Simulation summary

HSE06 predicts that NiAlGa in Amm2 has an atomic volume of 14.9 A^3/atom. PET-OMat-S (machine-learned potential) gives B6NP5 in Pmm2 an atomic volume of 10.7 A^3/atom.